Simulation summary

With DFT-PBEsol, we obtain for an In dopant on a Ti site in TiSiO4 [F-43m, no. 216] (1 in 4) a total spin magnetic moment of the cell of 0.999 μB and a highest spin magnetic moment among all atomic sites of 0.103 μB.
With MACE-MPA-0 (machine-learned potential), we obtain for PbSiGe2 [R3m] a c44 of 17.64 GPa.
Calculations on the (110) surface of L10 CoPt [P4/mmm] (5.7 Å film) with DFT (r2SCAN) yield a vacuum work function of 5.03 eV.
Calculations on SnSb2Te4 [R-3m, no. 166] with hybrid DFT (HSE06) yield a theoretical lowest direct band-gap energy E_dir of 0.287 eV.
With MACE-MPA-0 (machine-learned potential), we obtain for a neutral Sc antisite on the Pt site in Pt4ScCa [F-43m, no. 216] (24-atom cell, from the pure elements) a defect formation enthalpy ΔHf of -0.15 eV.
Calculations on the (100) surface of PdNi4 [C2/m] (10.8 Å film) with DFT (r2SCAN) yield a surface formation energy of 2.03 J/m^2.
Calculations on ordered PbTe0.5S0.5 [P4/mmm, no. 123] with hybrid DFT (HSE06) (remark: doubtful: it includes the strain energy of another functional's geometry) yield a PbTe–PbS mixing energy (Fm-3m endmembers as reference) of 93.04 meV atom⁻¹.
With PET-MAD-S 1.6 (machine-learned potential), we obtain for ordered W0.5Mo0.5SO [Cmmm, no. 65] a θD from elastic constants of 496.2 K.
Calculations on an Al dopant on a Ge site (next to 4 Ge) in ordered Ge0.75Sn0.25 [P-4m2, no. 115] (4.17% Al) with DFT (LDA) (remark: doubtful: the k-mesh, or the interpolation on it, may be too coarse) yield an electronic density of states near the Fermi level (within about 0.4 eV) of 0.169 states/eV per atom.
Calculations on VNbBi2O8 [I-4m2, no. 119] with WC (remark: doubtful: it includes the strain energy of another functional's geometry) yield a BiVO4–BiNbO4 mixing energy (I41/amd endmembers as reference) of 1.593 meV atom⁻¹.
Calculations on AgAu2Zr5Hf (100) [Fmm2, no. 42] (9.2 Å film) with SevenNet-0 (machine-learned potential) yield a surface formation energy of 1.34 J/m^2.
Calculations on CoIrGeSi (001) [P2_1, no. 4] (9.4 Å film) with DFT-PBEsol yield a theoretical VBM–CBM gap of 0.00 eV.